DFT results

formula	space group	theory	net magnetization [μB per atom]
Na₆P₂O₅S₃	P1	r²SCAN+rVV10	0.00
SiSeS	Pna2₁	r²SCAN+rVV10	0.00